missing O atom near the interface of amorphous HfO2 with amorphous InGaZn4O7, 5.5 Å into the amorphous HfO2 from interface 2, total charge +1, reaction: H in the O vacancy → the vacancy + H on a nearby anion; r2SCAN meta-GGA (remark: one path at one site in one model; may include a change elsewhere in the stack; only H's modes are counted; not checked against measurements); ZPE correction to the forward barrier (H): -0.044 eV; ZPE correction to the forward barrier (D): -0.031 eV; zero-point contribution to the barrier of the back reaction with hydrogen: -0.146 eV; ΔZPE of the reverse barrier with deuterium: -0.104 eV; zero-point energy correction to the reaction energy, with hydrogen: 0.103 eV; ZPE correction to ΔE_rxn with D in place of H: 0.073 eV
O vacancy near the interface of SiO2 on the (0001) and (000-1) faces of 4H-SiC, 3.5 Å into the amorphous SiO2 from interface 1, the Si face, (0001), of 4H-SiC against SiO2, total charge 0, reaction: Si-Si + H2 → Si-H + H-Si; r2SCAN meta-GGA (remark: one path at one site in one model; only H's modes are counted; not checked against measurements); ZPE correction to the forward barrier (H): 0.035 eV; ZPE correction to the forward barrier (D): 0.024 eV; zero-point contribution to the barrier of the back reaction with hydrogen: -0.106 eV; ΔZPE of the reverse barrier with deuterium: -0.075 eV; zero-point energy correction to the reaction energy, with hydrogen: 0.141 eV; ZPE correction to ΔE_rxn with D in place of H: 0.099 eV
normal O site near the interface of an amorphous HfO2 film on amorphous In3GaZn2O8, 0.4 Å into the amorphous HfO2 from interface 1, total charge +1, reaction: O-H → H on another O, sought towards the channel's middle; r2SCAN meta-GGA (remark: one path at one site in one model; the start is hardly a minimum; only H's modes are counted, with one too many at the saddle; not checked against measurements); ZPE correction to the forward barrier (H): -0.068 eV; ZPE correction to the forward barrier (D): -0.048 eV; zero-point contribution to the barrier of the back reaction with hydrogen: -0.077 eV; ΔZPE of the reverse barrier with deuterium: -0.054 eV; zero-point energy correction to the reaction energy, with hydrogen: 0.009 eV; ZPE correction to ΔE_rxn with D in place of H: 0.007 eV
intact In–O bond near the amorphous SiO2/amorphous InGaZnO4 interface, 1.8 Å into the amorphous InGaZnO4 from interface 1, total charge 0, reaction: among the atoms of In-O + HF, a step that breaks In-O, In-O, Zn-O, Zn-F, Zn-O and O-H and forms In-O, In-F, Zn-O, Zn-O and O-H; r2SCAN meta-GGA (remark: one path at one site in one model; a more direct path may be much lower; may include a change elsewhere in the stack; only H's modes are counted; not checked against measurements); ZPE correction to the forward barrier (H): -0.055 eV; ZPE correction to the forward barrier (D): -0.039 eV; zero-point contribution to the barrier of the back reaction with hydrogen: -0.063 eV; ΔZPE of the reverse barrier with deuterium: -0.044 eV; zero-point energy correction to the reaction energy, with hydrogen: 0.008 eV; ZPE correction to ΔE_rxn with D in place of H: 0.005 eV